{"compound": "kamiokite (Fe2Mo3O8)", "method": "r2SCAN+rVV10", "remark": "in its own antiferromagnetic order", "net magnetic moment μ [μ_B/atom]": 0.00}
{"compound": "B2 ruthenium aluminide", "space_group": "Pm-3m", "method": "HSE06+D3", "net magnetic moment μ [μ_B/atom]": 0.09}
{"compound": "gadolinium gallium garnet (Gd3Ga5O12)", "method": "B3LYP", "remark": "in its own antiferromagnetic order", "net magnetic moment μ [μ_B/atom]": 0.00}
{"compound": "CdI2-type iron(II) iodide", "method": "revTPSS", "remark": "in its own antiferromagnetic order", "net magnetic moment μ [μ_B/atom]": 0.00}
{"compound": "LaFe4Sb12", "space_group": "Im-3", "method": "vdW-DF2", "net magnetic moment μ [μ_B/atom]": 0.06}
{"compound": "TmPt2", "space_group": "Fd-3m", "method": "MS2", "remark": "4f moments left out", "net magnetic moment μ [μ_B/atom]": 0.00}
{"compound": "CeOs4P12", "space_group": "Im-3", "method": "MS2", "remark": "in its own antiferromagnetic order", "net magnetic moment μ [μ_B/atom]": 0.00}
{"compound": "Heusler Cu2NiSn", "method": "DFT-PBEsol", "net magnetic moment μ [μ_B/atom]": 0.00}